Al4 As3 P1 (space group No. 156) was studied in DFT-PBEsol, where its volume equals 22.3 Å³ per atom.